At the r²SCAN level, an In atom (bonded to 6 O; 3.81 Å from the defect) at an O vacancy (charge 0; the missing O was bonded to 3 In and 1 Zn; nearest metals In at 1.7 Å, In at 1.8 Å, In at 2.7 Å, Zn at 2.7 Å and In at 3.6 Å) in amorphous mixed oxide of indium, gallium and zinc in the atomic proportions 5:1:3 (remark: not checked against measurements; a learned potential made the glass; with the core hole its sign may differ) shows an In 1s BE shift (initial state only) vs. mean In BE of the defect-free film of 0.17 eV and a ΔEB(In 1s, initial state) with respect to the same site in the defect-free cell of -0.01 eV. According to r²SCAN, an In atom (bonded to 5 O; 3.88 Å from the defect) at an O vacancy (charge +2; the missing O was bonded to 1 In and 2 Ga; nearest metals Ga at 1.8 Å, Ga at 2.2 Å, In at 2.7 Å, Ga at 3.5 Å and Ga at 3.5 Å) in amorphous ternary oxide containing indium and gallium in a mole ratio of 1 to 2 (remark: not checked against measurements; a learned potential made the glass; includes a lasting rearrangement of the glass; without the cell's charged background, about 0.2 eV higher per unit of positive charge; with the core hole its sign may differ) has an In 1s BE shift (initial state only) vs. mean In BE of the defect-free film of -0.24 eV and a ΔEB(In 1s, initial state) with respect to the same site in the defect-free cell of 0.18 eV.